crystal; space group; method; result
VMnAs; P4/nmm; r2SCAN; "interband contribution to ε2 at 0.5 eV 44; interband contribution to ε2 at 0.75 eV 32; interband contribution to ε2 at 1 eV 28; interband contribution to ε2 at 1.25 eV 32; interband contribution to ε2 at 1.5 eV 29; interband contribution to ε2 at 2 eV 18"
La2RhCu3Ge4; P-4m2; r2SCAN; "Drude plasma energy ħΩ_p 4.04 eV; root mean square (RMS) electron velocity on the Fermi surface 4.61 ×10⁵ m/s; product of electrical resistivity ρ and carrier mean free path λ 15.0 ×10⁻¹⁶ Ω m²; ωp,min 3.33 eV; maximum plasma frequency 4.36 eV; electrical resistivity times electron mean free path (ρ·λ) for transport along the best axis 13.0 ×10⁻¹⁶ Ω m²"
MnFe2Ti3(PO4)6; P1; r²SCAN+U; "shear modulus μ 46.8 GPa; E-modulus 125 GPa; Poisson ratio (ν) 0.34; calculated density 3.30 g cm⁻³; bulk modulus under hydrostatic loading 126 GPa; universal anisotropy factor AU 0.48"
CoRhSb2; Pmma; r2SCAN; "partial DOS of Co 3d states at EF per eV and Co atom 0.72; partial DOS of Rh 4d states at EF per eV and Rh atom 0.42; partial DOS of Sb 5s states at EF per eV and Sb atom 0.035; partial DOS of Sb 5p states at EF per eV and Sb atom 0.28"
Cu3Ag; C2/m; r2SCAN; "interband contribution to ε2 at 3 eV 6.1; interband contribution to ε2 at 5 eV 5.0"
AgAu7In2Sn2; I4/mmm; r2SCAN; "Ag 4d orbital occupancy per atom 9.9; occupied Ag 4d band center relative to the Fermi level -4.51 eV; Au 5d orbital occupancy per atom 9.7; occupied Au 5d band center relative to the Fermi level -4.73 eV; In 5s orbital occupancy per atom 1.5; occupied In 5s band center relative to the Fermi level -5.13 eV"
Y2CoRhGa; Imm2; r2SCAN; theoretical bandgap energy 0.00 eV
Zr3PtP; Cmcm; r2SCAN; "Zr 4d orbital occupancy per atom 3.0; occupied Zr 4d band center relative to the Fermi level -2.38 eV; Pt 5d orbital occupancy per atom 8.8; occupied Pt 5d band center relative to the Fermi level -4.04 eV; P 3p orbital occupancy per atom 3.7; occupied P 3p band center relative to the Fermi level -3.96 eV"